Ni2GeSi (Pmn21) by DFT (PBEsol) → D(E) averaged from about 0.2 eV below to about 0.2 eV above EF 0.289 states/eV per atom
Cd2PCl (P3m1, no. 156), nanosheet, 1 ML by SevenNet-0+D3(BJ) (machine-learned potential) → cleavage energy 0.24 J/m2
CuPt-ordered GaP0.5As0.5, neutral gallium-site vacancy (next to 3 As and 1 P), 28-atom supercell by DFT (PBE) → average outward displacement of the defect's nearest neighbors -0.268 Å, largest atomic shift in the host crystal 0.330 Å
Mn3Fe3Ge2 (Amm2, no. 38) by MACE-MPA-0 (machine-learned potential) → formation energy from the elements -0.10 eV atom⁻¹
magnesium germanium phosphide (MgGeP2) (Pna21, no. 33), (010) face, t_film = 16.3 Å by PBE+D3(BJ) (remark: doubtful: it includes the strain energy of another functional's geometry) → E_surf 0.86 J/m2
ordered Ga0.75Al0.25P (Pmm2, no. 25), neutral aluminum on the gallium site (site 2 of 2), 32-atom supercell by DFT (PBE) → average outward displacement of the defect's nearest neighbors -0.005 Å, largest atomic shift in the host crystal 0.005 Å
Hf3AlN(110) surface (Cmcm, no. 63), t_film = 9.5 Å by RPBE → electron work function 2.77 eV
YTiGe (P4/nmm), (100) surface, 6.0 Å film by DFT (r2SCAN) (remark: doubtful: it includes the strain energy of another functional's geometry) → E_surf 1.71 J/m2